{"formula": "CaLa2Te3", "sg": "P-3m1", "xc": "DFT (PBEsol)", "heat of formation [eV/atom]": -1.61}
{"formula": "hexagonal Mn1 N1", "sg": "No. 189", "xc": "r2SCAN meta-GGA", "heat of formation [eV/atom]": -0.21}
{"formula": "triclinic O1 P1 Sc1 Se2 Te1", "sg": "No. 1", "xc": "DFT (PBEsol)", "heat of formation [eV/atom]": -0.99}
{"formula": "tetragonal Br1 I1 K4 O1", "sg": "No. 107", "xc": "DFT-LDA", "remark": "doubtful: it includes the strain energy of another functional's geometry", "heat of formation [eV/atom]": -1.63}
{"formula": "hexagonal Al3 Co1 Ge2 Sc3", "sg": "No. 189", "xc": "DFT (PBEsol)", "heat of formation [eV/atom]": -0.78}
{"formula": "monoclinic Hf2 S4 Se4 Sn1 Ti1", "sg": "No. 12", "xc": "SG4", "remark": "doubtful: it includes the strain energy of another functional's geometry", "heat of formation [eV/atom]": -1.04}
{"formula": "monoclinic As2 La1 P1", "sg": "No. 6", "xc": "DFT (PBEsol)", "heat of formation [eV/atom]": -0.79}
{"formula": "Ir10NiAg", "sg": "I4/mmm", "xc": "DFT-LDA", "remark": "doubtful: it includes the strain energy of another functional's geometry", "heat of formation [eV/atom]": 0.13}
{"formula": "orthorhombic Al1 Ba2 Ga1 Sn2 Zn4", "sg": "No. 38", "xc": "PET-MAD-S 1.6 (machine-learned potential)", "heat of formation [eV/atom]": -0.40}
{"formula": "trigonal As1 Ga3 In3 N5", "sg": "No. 156", "xc": "HSE06 hybrid DFT", "remark": "doubtful: it includes the strain energy of another functional's geometry", "heat of formation [eV/atom]": -0.12}
{"formula": "monoclinic C1 Ga3 Ge1 N3", "sg": "No. 6", "xc": "RPA@r²SCAN", "heat of formation [eV/atom]": -0.38}
{"formula": "tetragonal Cu1 Hf2 P3", "sg": "No. 115", "xc": "DFT (PBEsol)", "heat of formation [eV/atom]": -0.84}
{"formula": "tetragonal Co2 Ge2 Sr1", "sg": "No. 139", "xc": "DFT-LDA", "remark": "doubtful: it includes the strain energy of another functional's geometry", "heat of formation [eV/atom]": -0.52}
{"formula": "tetragonal Ni7 Pd1 Si4", "sg": "No. 121", "xc": "mBEEF", "heat of formation [eV/atom]": -0.40}
{"formula": "orthorhombic Al3 As2 B1 Sb2", "sg": "No. 38", "xc": "DFT (PBEsol)", "heat of formation [eV/atom]": 0.02}
{"formula": "tetragonal Al4 Co6 Mn1 V1", "sg": "No. 139", "xc": "DFT-LDA", "remark": "doubtful: it includes the strain energy of another functional's geometry", "heat of formation [eV/atom]": -0.45}
{"formula": "tetragonal Al3 Ga1 Pt4", "sg": "No. 123", "xc": "HSE06 hybrid DFT", "remark": "doubtful: it includes the strain energy of another functional's geometry", "heat of formation [eV/atom]": -0.98}
{"formula": "HfZr2Cu", "sg": "P4/mmm", "xc": "optB88-vdW", "heat of formation [eV/atom]": -0.11}
{"formula": "orthorhombic Al2 As1 Ga1 In2 N4", "sg": "No. 44", "xc": "SevenNet-l3i5 (machine-learned potential)", "heat of formation [eV/atom]": -0.41}
{"formula": "RbKO6", "sg": "C2/m", "xc": "r2SCAN meta-GGA", "heat of formation [eV/atom]": -0.60}
{"formula": "trigonal Mg2 S5 Se1 Zn4", "sg": "No. 156", "xc": "MACE-MPA-0 (machine-learned potential)", "heat of formation [eV/atom]": -0.99}
{"formula": "orthorhombic Al3 Hf1 Ni1 Rh2 Ti2", "sg": "No. 38", "xc": "AM05", "heat of formation [eV/atom]": -0.72}
{"formula": "orthorhombic Be2 Se4 Te1 Zn3", "sg": "No. 44", "xc": "r2SCAN meta-GGA", "heat of formation [eV/atom]": -0.77}
{"formula": "trigonal Pt2 S3 Te1", "sg": "No. 156", "xc": "rev-vdW-DF2", "heat of formation [eV/atom]": -0.43}
{"formula": "orthorhombic Ag1 Cs4 Cu3", "sg": "No. 25", "xc": "r²SCAN+SOC", "remark": "doubtful: it includes the strain energy of another functional's geometry", "heat of formation [eV/atom]": 0.28}
{"formula": "rhombohedral C3 Nb5 Ta1", "sg": "No. 146", "xc": "WC", "remark": "doubtful: it includes the strain energy of another functional's geometry", "heat of formation [eV/atom]": -0.57}
{"formula": "orthorhombic Cu1 Ga1 Hf1", "sg": "No. 71", "xc": "r2SCAN meta-GGA", "heat of formation [eV/atom]": -0.39}
{"formula": "triclinic Se3 Sn3 Te5 Zr1", "sg": "No. 1", "xc": "OFR2", "remark": "doubtful: it includes the strain energy of another functional's geometry", "heat of formation [eV/atom]": -0.38}
{"formula": "Mg2Sc6O", "sg": "Fm-3m", "xc": "r²SCAN+rVV10", "heat of formation [eV/atom]": -0.73}
{"formula": "Ge3Si", "sg": "R-3m", "xc": "r2SCAN meta-GGA", "heat of formation [eV/atom]": 0.01}
{"formula": "Cu3InSb", "sg": "P-6m2", "xc": "WC", "heat of formation [eV/atom]": 0.11}
{"formula": "rhombohedral Al3 B2 N1 P4", "sg": "No. 160", "xc": "r2SCAN meta-GGA", "heat of formation [eV/atom]": -0.47}